DFT results

monoclinic YSc4InN6 [#12] | DFT (r2SCAN) (remark: doubtful) | electron band mass: 0.40 mₑ
HfOs2 Laves phase, +1.5% uniaxial strain along [11-20] | DFT-PBE | mean atomic volume: 16.9 Å³/atom